Simulation summary

formula & system & functional & remark & result \\
\hline
methylated a-SiO2 slab modeling SiOCH, bearing 2.8 Si-CH3 groups and 1.4 OH groups per nm² & bis(ethylcyclopentadienyl)ruthenium adsorbed on a full inhibitor layer of butylphosphonic acid (bound by BuPO3H2 + OH* → PC4H10O3* + H2O; 0.7 per nm²), at a gas pressure of 10 Pa, in a 1.45 nm² simulation cell & transition-state theory on ωB97M-V//r²SCAN+rVV10 & not checked against measurements; one patch of a glass that a learned potential made; the slab may have a lower form; with estimated vibrations & log10(equilibrium coverage) of the molecularly adsorbed species at 250 °C, as a fraction of sites and with reactions neglected -5.9 \\
bare Mo(110) & Mo(C6H6)2 adsorbed on a full inhibitor layer of butanethiol (bound by BuSH → C4H9S* + ½ H2; 5.9 per nm²), less one molecule per cell,, 1.54 nm² cell, gas at 10 Pa & transition-state theory on r²SCAN+rVV10 & not checked against measurements; a structure isn't fully relaxed; with estimated vibrations & log10(equilibrium coverage) of the molecularly adsorbed species at 250 °C, as a fraction of sites and with reactions neglected -8.2 \\
clean tungsten (110) surface & Mo(CO)6 adsorbed on a full inhibitor layer of 2,2,6,6-tetramethyl-3,5-heptanedione (enol) (bound by Hthd → C11H19O2* + ½ H2; 1.3 per nm²), less one molecule per cell,, at a gas pressure of 10 Pa, in a 1.48 nm² simulation cell & transition-state theory on optB88-vdW//r²SCAN+rVV10 & not checked against measurements; the adsorbed molecule has taken so much charge that it has all but reacted; with estimated vibrations & log10(equilibrium coverage) of the molecularly adsorbed species at 250 °C, as a fraction of sites and with reactions neglected 0.0 \\
amorphous HfO2 film surface with an areal OH density of 6.7/nm² & tetrakis(dimethylamido)hafnium adsorbed on a full inhibitor layer of 1,2,4-triazole (bound by triazole + OH* → C2H2N3* + H2O; 4.2 per nm²), at a gas pressure of 10 Pa, in a 1.19 nm² simulation cell & transition-state theory on optB88-vdW//r²SCAN+rVV10 & not checked against measurements; one patch of a glass that a learned potential made; with estimated vibrations & log10(equilibrium coverage) of the molecularly adsorbed species at 250 °C, as a fraction of sites and with reactions neglected -3.9 \\
clean TiN(100) surface & tricarbonyl(trimethylenemethane)ruthenium adsorbed on a full inhibitor layer of benzotriazole (bound by benzotriazole → C6H4N3* + ½ H2; 5.0 per nm²), at a gas pressure of 10 Pa, in a 1.78 nm² simulation cell & transition-state theory on r²SCAN+rVV10 & not checked against measurements; with estimated vibrations & log10(equilibrium coverage) of the molecularly adsorbed species at 250 °C, as a fraction of sites and with reactions neglected -10.7 \\
amorphous Si3N4 with surface densities of 4.3 NH2 and 4.3 NH per nm² & bis(ethylcyclopentadienyl)ruthenium adsorbed on a full inhibitor layer of benzotriazole (bound by benzotriazole + NH2* → C6H4N3* + NH3; 3.4 per nm²), at a gas pressure of 10 Pa, in a 1.16 nm² simulation cell & transition-state theory on optB88-vdW//r²SCAN+rVV10 & not checked against measurements; one patch of a glass that a learned potential made; the slab has a lower form; with estimated vibrations & log10(equilibrium coverage) of the molecularly adsorbed species at 250 °C, as a fraction of sites and with reactions neglected -6.2 \\
clean ruthenium (0001) surface & (2,4-dimethylpentadienyl)(ethylcyclopentadienyl)ruthenium adsorbed on a full inhibitor layer of (dimethylamino)trimethylsilane (bound by SiMe3(NMe2) → SiC5H14N* + ½ H2; 1.9 per nm²), at a gas pressure of 10 Pa, in a 1.57 nm² simulation cell & transition-state theory on optB88-vdW//r²SCAN+rVV10 & not checked against measurements; with estimated vibrations & log10(equilibrium coverage) of the molecularly adsorbed species at 250 °C, as a fraction of sites and with reactions neglected -7.8 \\
clean copper (111) surface & p-toluidine adsorbed, at a gas pressure of 10 Pa, in a 0.88 nm² simulation cell & transition-state theory on r²SCAN+rVV10 & - & log10(equilibrium coverage) of the molecularly adsorbed species at 250 °C, as a fraction of sites and with reactions neglected -1.7 \\
amorphous Al2O3 film surface with an areal OH density of 7.2/nm² & WCl5 adsorbed on a full inhibitor layer of bis(dimethylamino)dimethylsilane (bound by SiMe2(NMe2)2 + H* → SiC4H12N* + C2H7N; 1.8 per nm²), at a gas pressure of 10 Pa, in a 1.11 nm² simulation cell & transition-state theory on HSE06-D3(BJ)//r²SCAN+rVV10 & not checked against measurements; it binds more strongly between the inhibitors; one patch of a glass that a learned potential made; rates may be too high at low temperature; the slab has a lower form; with estimated vibrations & log10(equilibrium coverage) of the molecularly adsorbed species at 400 °C, as a fraction of sites and with reactions neglected -7.2 \\
Si(100)-(2×1) with one Si–OH and one Si–H per dimer and all Si–OH sites along the same edge of the row & aniline adsorbed, at a gas pressure of 10 Pa, in a 1.18 nm² simulation cell & transition-state theory on optB88-vdW//r²SCAN+rVV10 & not checked against measurements & log10(equilibrium coverage) of the molecularly adsorbed species at 250 °C, as a fraction of sites and with reactions neglected -6.0 \\